Within rev-vdW-DF2, the Rh_Al defect 4.2 Å beneath the Al/Ni-terminated (110) surface of NiAl (remark: this method missed its lab check on pure metals) is found to have an energy to replace one aluminum atom with rhodium using the elemental solids as reservoirs of 1.12 eV.
the aqueous cleavage of the Si-N bond of Si(OH)3-NHSi(CH3)3 (a cluster model of SiCN) by HF (3 further explicit waters, etchant at 1 mol/L, associative path) was studied in ωB97M-V/SMD//B3LYP-D4 (remark: this method missed its lab check), where its Gibbs energy change ΔG for forming the prereaction complex from the separated reactants at 25 °C equals 14.8 kJ mol⁻¹, its ΔG_TS1 relative to the sum of the isolated reactants (Si–F bond making, T = 25 °C) equals 23.3 kJ mol⁻¹, its ΔG(separated reactants → intermediate adduct) at 25 °C equals -22.5 kJ mol⁻¹, its Gibbs energy of the Si–N cleavage transition state (TS2) at 25 °C measured from the reactants at infinite separation equals -6.4 kJ mol⁻¹ and its relative Gibbs energy of the post-reaction complex (25 °C, separated reactants as zero) equals -34.7 kJ mol⁻¹.
Within RPBE-D3//r²SCAN+rVV10, OH on C-type (bixbyite) In2O3(111) after fluorination to 3.4 bridging F per square nanometre (undissociated, 0.56 molecules/nm²) (remark: not checked against measurements) is found to have an adsorption energy E_ads (negative = exothermic) of -1.11 eV.
Within CCSD(T)//ωB97X-D3(BJ), gaseous BeI2 (name: beryllium diiodide) (remark: not checked against measurements) is found to have an ionisation energy (vertical) of 9.89 eV, a first adiabatic ionization energy of 9.85 eV, an adiabatic electron affinity (EA_a) of 0.68 eV and a vertical detachment energy of the anion of 1.66 eV.
Within CCSD(T)//ωB97X-D3(BJ), the gas-phase dissociative ionization e⁻ + ReO3Cl → ReO2Cl + O⁺ + 2 e⁻ (remark: not checked against measurements; some of this molecule's thresholds have a large triples correction) is found to have a thermodynamic threshold energy at 0 K of 19.40 eV.
an isolated pair of neutral Rb and Cs atoms (lowest electronic state found, relative to the separate atoms) was studied in scalar-relativistic MP2 (remark: not checked against measurements), where its interatomic potential energy U(r) at r = 2.6 Å equals 1.974 eV, its interatomic potential energy U(r) at r = 2.8 Å equals 1.088 eV, its interatomic potential energy U(r) at r = 3 Å equals 0.574 eV, its interatomic potential energy U(r) at r = 3.25 Å equals 0.189 eV, its interatomic potential energy U(r) at r = 3.5 Å equals -0.052 eV and its interatomic potential energy U(r) at r = 3.75 Å equals -0.052 eV.
Within r²SCAN with semicore states, a Zn atom (bonded to 4 O at 1.94 to 2.00 Å) in a-InGaZnO4 (low density, 5.53 g/cc) (pristine structure from quench run 1) (remark: such values missed their lab check; a learned potential made the glass) is found to have a ⁶⁷Zn quadrupole coupling constant (C_Q) of 16.0 MHz.
The etch step PF3(g) → F (on 3 Sr and 1 Ti) + PF2 (on 1 O and 2 Sr) (PF3 breaking its P-F bond) on bare tetragonal SrTiO3(001), SrO-ended (1.21 nm² cell) was studied in HSE06-D3(BJ)//r²SCAN+rVV10 (remark: not checked against measurements; the path starts from an adduct; the saddle covers only a later part of the step; the saddle covers only part of the step; the saddle may be that of another motion), where its reverse reaction barrier equals 0.27 eV.
Al-doped, O-deficient tetragonal ZrO2 (P42/nmc) with Al on 6.25% of cation sites and compensating vacancies on 1.56% of O sites (on a (001) polar-phase template at -2% epitaxial strain, in its own energetically favored orientation, one Zr30Al2O63 quasirandom configuration) was studied in DFT (PBEsol) (remark: not checked against measurements), where its shortest pseudocubic lattice parameter equals 4.933 Å, its intermediate pseudocubic lattice parameter equals 5.097 Å and its longest pseudocubic lattice constant equals 5.136 Å.
the gas-phase dissociation BClI2 → BI2 + Cl was studied in CCSD(T)//ωB97X-D3(BJ) (remark: not checked against measurements), where its bond dissociation energy at 0 K equals 4.87 eV.
Within PBEsol + transition-state theory with r²SCAN vibrations, interstitial Hf in HfAl [Cmcm] (remark: the same calculation in r2SCAN missed its lab check on diffusion in compounds; its lowest form is Hf on Al's site plus Al interstitial; a lower path may exist) is found to have a log10 D_d ∥ b (defect diffusivity in cm²/s, T = 300 °C) of -16.3.
Within scalar-relativistic r²SCAN, an isolated pair of neutral C and Mg atoms (lowest electronic state found, relative to the separate atoms) (remark: not checked against measurements) is found to have an interatomic potential energy U(r) at r = 0.3 Å of 807.0 eV, an interatomic potential energy U(r) at r = 0.35 Å of 569.8 eV, an interatomic potential energy U(r) at r = 0.4 Å of 408.3 eV, an interatomic potential energy U(r) at r = 0.45 Å of 296.8 eV, an interatomic potential energy U(r) at r = 0.5 Å of 219.0 eV and an interatomic potential energy U(r) at r = 0.6 Å of 125.2 eV.
the gas-phase reaction MoOCl3 → MoCl3 + O was studied in a collision-limit estimate on CCSD(T)//PBE0-D3(BJ) with Lindemann falloff (remark: not checked against measurements), where its lg(k_upper / s⁻¹) at 300 °C, 100 Pa of N2 equals -36.6.
a freestanding HfO2 membrane with (001) faces and 6 cation layers, derived from the polar oIII polymorph (Pca2_1) (26 Å² surface cell with NH occupying 2 of the O sites on each side, polar along [001], faces identified by polarization as cut) was studied in one-shot HSE06 on r²SCAN+rVV10 orbitals and geometries (remark: not checked against measurements; the film left that phase as it relaxed, and what it became depends on the search), where its excess energy normalised to surface area, averaged over both sides, taking the crystal and free NH3 and H2O at 0 K as zero equals 2.598 J/m^2 and its energy with respect to the bulk monoclinic (P21/c) phase and isolated NH3 and H2O molecules at 0 K equals 780.0 meV per cation.
The reaction Mo(MeCp)(CO)2(NO) → O* + C8H7MoNO2* (Mo(MeCp)(CO)2(NO) = dicarbonyl(methylcyclopentadienyl)(nitrosyl)molybdenum) at a full inhibitor layer of bis(dimethylamino)dimethylsilane (bound by SiMe2(NMe2)2 → SiC6H17N2* + ½ H2; 2.0 per nm²), less one molecule per cell, on Mo(110) (clean surface) (in-plane cell area 1.54 nm², pressure of the gas 10 Pa) was studied in transition-state theory on rev-vdW-DF2//r²SCAN+rVV10 (remark: not checked against measurements; from a constrained structure, not a true saddle; with estimated vibrations), where its log10(r_net / s⁻¹) per site at 150 °C, competing reactions neglected equals 4.2, its log10(r_net / s⁻¹) per site at 250 °C, competing reactions neglected equals 4.2 and its log10(r_net / s⁻¹) per site at 350 °C, competing reactions neglected equals 4.1.
Within ωB97X-D3(BJ), the reactant complex of the gas-phase ligand exchange MoH2Cp2 + AlH3 → MoH3Cp + AlH2Cp (spin multiplicity 1) is found to have a S_rel (298 K, 1 bar, separated reactants as zero) of -141.7 J/(mol K), a Mo–Al distance for the extra bond between the two reactants of 2.93 Å, a Mo-Al MBO (additional reactant–reactant bond) of 0.39, a H–Al distance for the extra bond between the two reactants of 1.92 Å, a H-Al MBO (additional reactant–reactant bond) of 0.21 and an overall charge on the first reactant's atoms by Hirshfeld (stockholder) partitioning of 0.40 e.